GaAlAs2 (P-4m2) with Se on 1.56% of the As sites (3.4×10²⁰ cm⁻³), ordered alloy, periodic array of neutral dopants, at the undoped r2SCAN lattice, no spin-orbit coupling
functional: LAK on r2SCAN geometries
remark: not checked against measurements; the sampled k-points may miss some valleys
E_F − E_C (undoped host with the same number of electrons in jellium): 0.313 eV

Ge-doped cubic BN (F-43m) with 3.12% of the B sites substituted (2.7×10²¹ cm⁻³), regularly spaced neutral dopants, constrained to the pristine r2SCAN cell, no SO coupling
functional: LAK on r2SCAN geometries
remark: not checked against measurements
ε_F − ε_c: 0.718 eV

P63mc phase of GaN incorporating 2.7×10²¹ Zr atoms per cm³ in place of 6.25% of its Ga atoms, regularly spaced neutral dopants, constrained to the pristine r2SCAN cell, no SO coupling
functional: LAK on r2SCAN geometries
remark: not checked against measurements; dopant states pin the Fermi level, so the carrier count is an estimate
electron Fermi energy (E_F − E_c) from the unperturbed host band structure at the same carrier concentration: 1.510 eV
Fermi-level density of states N(E_F) for the same number of electrons in rigid host bands: 2.5e+21 per eV per cm³

substitutionally Br-doped HfS2 (P-3m1, 2.08% of S sites, 6.2×10²⁰ cm⁻³), bulk layered structure, periodically repeated neutral impurities, r2SCAN+rVV10 lattice of the pure host, spin-orbit coupling not included
functional: LAK on r2SCAN+rVV10 geometries
remark: not checked against measurements
electron Fermi energy (E_F − E_c) from the unperturbed host band structure at the same carrier concentration: 0.108 eV
Fermi-level density of states N(E_F) for the same number of electrons in rigid host bands: 1e+22 per eV per cm³

In-doped MgZnO2 (Pmc2₁), 6.25% In_Zn, 1.3×10²¹ cm⁻³, ordered-alloy model without spin-orbit coupling, periodic arrangement of neutral dopant atoms, undoped bulk r2SCAN cell dimensions
functional: TASK on r2SCAN geometries
remark: not checked against measurements
ε_F − ε_c: 0.873 eV

Ia-3 phase of In2O3 with iodine incorporated at 1.04% of its oxygen sites (4.8×10²⁰ dopants per cm³), regularly spaced neutral dopants, constrained to the pristine r2SCAN cell, no SO coupling
functional: LAK on r2SCAN geometries
remark: not checked against measurements
ε_F − ε_c: 0.809 eV

anatase TiO2:F (I41/amd) with F_O on 1.56% of O sites, 9.1×10²⁰ cm⁻³, regularly spaced neutral dopants, constrained to the pristine r2SCAN cell, no SO coupling
functional: TASK on r2SCAN geometries
remark: not checked against measurements
electron Fermi energy (E_F − E_c) from the unperturbed host band structure at the same carrier concentration: 0.302 eV
Fermi-level density of states N(E_F) for the same number of electrons in rigid host bands: 5.5e+21 per eV per cm³

heavily doped CdTe (F-43m) with 6.25% substitution of Te by I ([I] = 9.0×10²⁰ cm⁻³), ordered neutral dopants, r2SCAN+rVV10 lattice parameters of the pristine host, spin-orbit coupling neglected
functional: LAK on r2SCAN geometries
remark: not checked against measurements; the sampled k-points may miss some valleys
ε_F − ε_c: 1.087 eV

Sn-doped cubic BN (F-43m) with 3.12% of the B sites substituted (2.7×10²¹ cm⁻³), regularly spaced neutral dopants, constrained to the pristine r2SCAN cell, no SO coupling
functional: TASK on r2SCAN geometries
remark: not checked against measurements
ε_F − ε_c: 0.718 eV

InSb (F-43m) with Ge on 6.25% of the In sites (9.0×10²⁰ cm⁻³), periodic array of neutral dopants, at the undoped r2SCAN+rVV10 lattice, no spin-orbit coupling
functional: r2SCAN meta-GGA
remark: not checked against measurements
electron Fermi energy (E_F − E_c) from the unperturbed host band structure at the same carrier concentration: 1.082 eV
Fermi-level density of states N(E_F) for the same number of electrons in rigid host bands: 4.1e+21 per eV per cm³

Nb-doped cubic SrTiO3 (Pm-3m) with 3.7% of the Ti sites substituted (6.2×10²⁰ cm⁻³), regularly spaced neutral dopants, constrained to the pristine r2SCAN cell, no SO coupling
functional: r2SCAN meta-GGA
remark: not checked against measurements; forms that distort the whole host were lower
electron Fermi energy (E_F − E_c) from the unperturbed host band structure at the same carrier concentration: 0.112 eV
Fermi-level density of states N(E_F) for the same number of electrons in rigid host bands: 9.3e+21 per eV per cm³

cubic SrTiO3 (Pm-3m) with H on 2.08% of the O sites (1.0×10²¹ cm⁻³), periodic array of neutral dopants, at the undoped r2SCAN lattice, no spin-orbit coupling
functional: HSE06 on r2SCAN geometries
remark: not checked against measurements
electron Fermi energy (E_F − E_c) from the unperturbed host band structure at the same carrier concentration: 0.167 eV
Fermi-level density of states N(E_F) for the same number of electrons in rigid host bands: 1.1e+22 per eV per cm³

Si3Ge (P-4m2) with Te on 0.521% of the Si sites (1.9×10²⁰ cm⁻³), ordered alloy, periodic array of neutral dopants, site beside 2 Si and 2 Ge, at the undoped r2SCAN lattice, site symmetry mm2, no spin-orbit coupling
functional: LAK on r2SCAN geometries
remark: not checked against measurements; another form is close in energy, and other methods may prefer it
electron Fermi energy (E_F − E_c) from the unperturbed host band structure at the same carrier concentration: 0.202 eV
Fermi-level density of states N(E_F) for the same number of electrons in rigid host bands: 2.4e+21 per eV per cm³

Br-doped 2H-WSe2 (P63/mmc, 6.25% of Se sites substituted, 2.0×10²¹ cm⁻³), bulk layered structure, periodically repeated neutral impurities, r2SCAN+rVV10 lattice of the pure host, spin-orbit coupling not included
functional: LAK on r2SCAN+rVV10 geometries
remark: not checked against measurements; the sampled k-points may miss some valleys
E_F − E_C (undoped host with the same number of electrons in jellium): 0.295 eV

Si3Ge (P-4m2) with a substitutional Bi concentration of 1.9×10²⁰/cm³ (1.56% of Ge lattice sites), ordered-alloy model without spin-orbit coupling, periodic arrangement of neutral dopant atoms, undoped bulk r2SCAN cell dimensions
functional: TASK on r2SCAN geometries
remark: not checked against measurements
electron Fermi energy (E_F − E_c) from the unperturbed host band structure at the same carrier concentration: 0.267 eV
Fermi-level density of states N(E_F) for the same number of electrons in rigid host bands: 1.8e+21 per eV per cm³

heavily doped AlAs (F-43m) with 3.12% substitution of Al by Si ([Si] = 6.8×10²⁰ cm⁻³), regularly spaced neutral dopants, constrained to the pristine r2SCAN cell, no SO coupling
functional: TASK on r2SCAN geometries
remark: not checked against measurements
electron Fermi energy (E_F − E_c) from the unperturbed host band structure at the same carrier concentration: 0.351 eV
Fermi-level density of states N(E_F) for the same number of electrons in rigid host bands: 3.3e+21 per eV per cm³